{"formula": "D019 Ni3In", "case": "substitutional lead on the indium site (PbIn), 1 in 6", "xc": "HSEsol", "mean density of states in a window of roughly ±0.4 eV centred on E_F [states/eV per atom]": 0.353, "spin polarisation of the electronic states near the Fermi level [%]": -25.39, "maximum local spin moment [Bohr magnetons]": 0.628}
{"formula": "Ca2NbNi3As4", "sg": "P-4m2, tetragonal", "case": "neutral missing arsenic atom (VAs) (site 3 of 3), 30-atom cell", "xc": "GGA-PBEsol", "mean density of states in a window of roughly ±0.4 eV centred on E_F [states/eV per atom]": 0.568}
{"formula": "Hf2GaSi2", "sg": "C2/m, monoclinic", "xc": "BEEF-vdW", "mean density of states in a window of roughly ±0.4 eV centred on E_F [states/eV per atom]": 0.413}
{"formula": "NbPd5Zn", "sg": "P4/mmm", "case": "neutral Pd vacancy (11-fold site), 28-atom cell", "xc": "r²SCAN+rVV10", "mean density of states in a window of roughly ±0.4 eV centred on E_F [states/eV per atom]": 0.243}
{"formula": "Ta2MoS5Se", "sg": "Cm, monoclinic", "xc": "r²SCAN+D3(BJ)", "mean density of states in a window of roughly ±0.4 eV centred on E_F [states/eV per atom]": 0.552, "polycrystalline shear modulus in the Voigt-Reuss-Hill approximation [GPa]": 34.99, "aggregate Young's modulus Y (VRH) [GPa]": 86.51, "Poisson's ratio from the Hill-averaged bulk and shear moduli": 0.236}
{"formula": "La2ScTe2S2", "sg": "I4/mmm", "xc": "HSE12s", "mean density of states in a window of roughly ±0.4 eV centred on E_F [states/eV per atom]": 0.457}
{"formula": "Zr4AuGaN2", "sg": "P-6m2, hexagonal", "case": "neutral gallium-on-zirconium antisite (GaZr) (site 1 of 2), 32-atom cell", "xc": "SG4", "mean density of states in a window of roughly ±0.4 eV centred on E_F [states/eV per atom]": 0.483}
{"formula": "Ge3BiGaTe6", "sg": "Cm, monoclinic", "case": "neutral missing germanium atom (VGe) (site 2 of 3), 33-atom cell", "xc": "r²SCAN", "mean density of states in a window of roughly ±0.4 eV centred on E_F [states/eV per atom]": 0.315}
{"formula": "La6CN2O3", "sg": "C2/m, monoclinic", "case": "neutral missing lanthanum atom (VLa) (next to 2 C, 1 N and 3 O), 36-atom cell", "xc": "WC", "mean density of states in a window of roughly ±0.4 eV centred on E_F [states/eV per atom]": 0.245}
{"formula": "TaNbSi3C5", "sg": "P3m1, trigonal", "case": "neutral tantalum-on-niobium antisite (TaNb), 40-atom cell", "xc": "HSE03", "mean density of states in a window of roughly ±0.4 eV centred on E_F [states/eV per atom]": 0.259}
{"formula": "Y3Rh2AgIn3", "sg": "P-62m, hexagonal", "case": "substitutional lead on the indium site (PbIn), 16.7% Pb", "xc": "MN15-L", "mean density of states in a window of roughly ±0.4 eV centred on E_F [states/eV per atom]": 0.560}
{"formula": "W5Cr3N8", "sg": "P3m1, trigonal", "case": "substitutional carbon on the nitrogen site (CN) (site 1 of 8), 12.5% C", "xc": "HSE", "mean density of states in a window of roughly ±0.4 eV centred on E_F [states/eV per atom]": 0.307, "spin polarisation of the electronic states near the Fermi level [%]": 1.45, "cell spin magnetic moment [Bohr magnetons]": 6.497, "maximum local spin moment [Bohr magnetons]": 2.030}
{"formula": "Ba2Cu6P3", "sg": "P-62m, hexagonal", "xc": "DFT-LDA", "mean density of states in a window of roughly ±0.4 eV centred on E_F [states/eV per atom]": 0.260}
{"formula": "CoPt", "sg": "R3m, rhombohedral", "case": "substitutional nickel on the cobalt site (NiCo) (site 3 of 4), 25% Ni", "xc": "GGA-PBEsol", "mean density of states in a window of roughly ±0.4 eV centred on E_F [states/eV per atom]": 1.191, "spin polarisation of the electronic states near the Fermi level [%]": -49.86, "cell spin magnetic moment [Bohr magnetons]": 7.154, "maximum local spin moment [Bohr magnetons]": 1.929}
{"formula": "Nb2AlC MAX phase", "sg": "P6_3/mmc, hexagonal", "case": "substitutional lead on the aluminum site (PbAl), 1 in 8", "xc": "HSE", "mean density of states in a window of roughly ±0.4 eV centred on E_F [states/eV per atom]": 0.301}
{"formula": "CsCl-type nickel monoaluminide", "case": "substitutional molybdenum on the nickel site (MoNi), 1 in 16", "xc": "DFT-LDA", "mean density of states in a window of roughly ±0.4 eV centred on E_F [states/eV per atom]": 0.469}
{"formula": "Sr2CaZn9", "sg": "C2/m, monoclinic", "case": "neutral missing zinc atom (VZn) (site 1 of 3), 36-atom cell", "xc": "r²SCAN+rVV10", "mean density of states in a window of roughly ±0.4 eV centred on E_F [states/eV per atom]": 0.441}
{"formula": "La2Ir3RhGe4", "sg": "P-4m2, tetragonal", "case": "neutral missing germanium atom (VGe) (site 1 of 3), 30-atom cell", "xc": "GGA-PBEsol", "mean density of states in a window of roughly ±0.4 eV centred on E_F [states/eV per atom]": 0.585}
{"formula": "BaAuP", "sg": "P6_3/mmc, hexagonal", "case": "substitutional tin on the phosphorus site (SnP), 5.56% Sn", "xc": "TM", "mean density of states in a window of roughly ±0.4 eV centred on E_F [states/eV per atom]": 0.189}
{"formula": "HfZrNb2N4", "sg": "P3m1", "xc": "r²SCAN+SOC", "mean density of states in a window of roughly ±0.4 eV centred on E_F [states/eV per atom]": 0.258}
{"formula": "Mn4LiCo7Si4", "sg": "Amm2, orthorhombic", "case": "middle pair", "xc": "HSEsol", "mean density of states in a window of roughly ±0.4 eV centred on E_F [states/eV per atom]": 0.219, "spin polarisation of the electronic states near the Fermi level [%]": 29.12, "cell spin magnetic moment [Bohr magnetons]": 43.94, "maximum local spin moment [Bohr magnetons]": 3.680}
{"formula": "ZrV19Mo4Si8", "sg": "I-4m2", "xc": "DFT-LDA", "mean density of states in a window of roughly ±0.4 eV centred on E_F [states/eV per atom]": 1.101}
{"formula": "ZrNbMo", "sg": "Imma, orthorhombic", "xc": "HSE", "mean density of states in a window of roughly ±0.4 eV centred on E_F [states/eV per atom]": 0.931}
{"formula": "MnReAu2Ga4", "sg": "C2/m, monoclinic", "xc": "HSE", "mean density of states in a window of roughly ±0.4 eV centred on E_F [states/eV per atom]": 0.239, "spin polarisation of the electronic states near the Fermi level [%]": 11.26, "maximum local spin moment [Bohr magnetons]": 3.977}
{"formula": "ordered Sn0.4Si0.6", "sg": "Cm, monoclinic", "case": "substitutional arsenic on the tin site (AsSn) (site 1 of 4), 1 in 12", "xc": "GGA-PBEsol", "mean density of states in a window of roughly ±0.4 eV centred on E_F [states/eV per atom]": 0.205}
{"formula": "LaScNi4", "sg": "F-43m", "xc": "r²SCAN+rVV10", "mean density of states in a window of roughly ±0.4 eV centred on E_F [states/eV per atom]": 0.646}
{"formula": "gamma-TiAl", "sg": "P4/mmm", "case": "K substituting for Ti, 1 in 16", "xc": "r²SCAN", "mean density of states in a window of roughly ±0.4 eV centred on E_F [states/eV per atom]": 0.815}
{"formula": "ZrTi2VN4", "sg": "R-3m, rhombohedral", "xc": "GGA-PBEsol", "mean density of states in a window of roughly ±0.4 eV centred on E_F [states/eV per atom]": 0.491}
{"formula": "USiS", "sg": "P4/nmm, tetragonal", "case": "neutral interstitial hydrogen atom (H_i), 24-atom cell", "xc": "PBEsol+D4", "mean density of states in a window of roughly ±0.4 eV centred on E_F [states/eV per atom]": 1.538, "spin polarisation of the electronic states near the Fermi level [%]": 52.67, "cell spin magnetic moment [Bohr magnetons]": 13.93, "maximum local spin moment [Bohr magnetons]": 1.433}
{"formula": "ScFeZn4", "sg": "F-43m, cubic", "case": "neutral zinc-on-iron antisite (ZnFe), 24-atom cell", "xc": "DFT-LDA", "mean density of states in a window of roughly ±0.4 eV centred on E_F [states/eV per atom]": 0.372, "spin polarisation of the electronic states near the Fermi level [%]": -11.39, "cell spin magnetic moment [Bohr magnetons]": 0.163, "maximum local spin moment [Bohr magnetons]": 0.147}
{"formula": "Ba2CaAu3Sn4", "sg": "P-4m2, tetragonal", "case": "neutral native barium interstitial (Ba_i), 30-atom cell", "xc": "HSEsol", "mean density of states in a window of roughly ±0.4 eV centred on E_F [states/eV per atom]": 0.339}
{"formula": "Ti4AuSbN2", "sg": "P-6m2, hexagonal", "case": "neutral missing antimony atom (VSb), 32-atom cell", "xc": "GGA-PBEsol", "mean density of states in a window of roughly ±0.4 eV centred on E_F [states/eV per atom]": 0.677}